Computed values

LiBi [P4/mmm] was studied in optB86b-vdW, where its density of states within about 0.2 eV of the Fermi energy equals 0.323 states/eV per atom and its average electron speed at the Fermi level equals 13.43 10⁵ m/s.
The (110) surface of RuPt [P4/nmm] (5.7 Å film) was studied in DFT-HSE06 (remark: doubtful), where its density of states within about 0.2 eV of the Fermi energy equals 0.707 states/eV per atom.
A (110)-cut slab of Pd₂NbZr₃ (~10 Å thick ({110} of the parent cubic lattice)) was studied in HISS, where its density of states within about 0.2 eV of the Fermi energy equals 0.872 states/eV per atom.
In₂PtRhBa [P4/nmm] was studied in DFT-r2SCAN, where its density of states within about 0.2 eV of the Fermi energy equals 0.448 states/eV per atom.
Al₂Zn₂Mg [I4/mmm] was studied in optB86b-vdW, where its density of states within about 0.2 eV of the Fermi energy equals 0.282 states/eV per atom.
DyAgSi [P-62m] was studied in DFT-PBEsol (remark: doubtful: the average over energy may be far from the value at the Fermi level itself, and can even change the other way), where its density of states within about 0.2 eV of the Fermi energy equals 2.655 states/eV per atom.
The (112̄0) face of CoMgK₂H₆ [P3̄m1] (11.5-Å-thick slab) was studied in r2SCAN+rVV10, where its density of states within about 0.2 eV of the Fermi energy equals 0.302 states/eV per atom.
Within DFT-r2SCAN, the (010) face of CuNi₆Fe₅ [Cmmm] (5.3-Å-thick slab) is found to have a density of states within about 0.2 eV of the Fermi energy of 0.883 states/eV per atom, a spin polarization P close to the Fermi level of -62.49 % and a largest atomic spin magnetic moment of 3.328 μ_B.
The (110) surface of Ir2PtNiAl4 [P4mm] (6.2 Å film) was studied in DFT-PBEsol, where its density of states within about 0.2 eV of the Fermi energy equals 0.530 states/eV per atom.
Within DFT (LDA), the (111) face of Tl₃Ca [Pm3̄m] (16.5-Å-thick slab) (remark: doubtful) is found to have a density of states within about 0.2 eV of the Fermi energy of 0.652 states/eV per atom.
The (110) face of Mo₃Nb₂Ta [P4/mmm] (6.8-Å-thick slab) was studied in v2-sregTM, where its density of states within about 0.2 eV of the Fermi energy equals 1.141 states/eV per atom.
A (100)-cut slab of molybdenum monoboride (thickness ~8 Å, W replacing the outermost Mo atoms) was studied in DFT-PBEsol, where its density of states within about 0.2 eV of the Fermi energy equals 0.578 states/eV per atom.
Within WC, a (101̄0)-cut slab of Ag₆LaBa₂ (thickness ≈ 7 Å, indexed as {11-20} in the underlying hexagonal cell, Au substituted for the outermost Ag) (remark: doubtful) is found to have a density of states within about 0.2 eV of the Fermi energy of 0.679 states/eV per atom.
Within DFT-r2SCAN, the (001) face of CoFe₂ [Fmmm] (17.8-Å-thick slab) is found to have a density of states within about 0.2 eV of the Fermi energy of 0.508 states/eV per atom, a spin polarization P close to the Fermi level of -50.27 % and a largest atomic spin magnetic moment of 2.849 μ_B.
The (100) face of Hf₃Si [I4/mmm] (6.2-Å-thick slab) was studied in DFT-PBEsol, where its density of states within about 0.2 eV of the Fermi energy equals 1.224 states/eV per atom.
Within DFT-PBEsol, a (101̄0)-cut slab of In₂Sc₃Mg (roughly 9 Å in thickness, a {211} face of the cubic parent, outermost indium substituted with gallium) is found to have a density of states within about 0.2 eV of the Fermi energy of 1.066 states/eV per atom.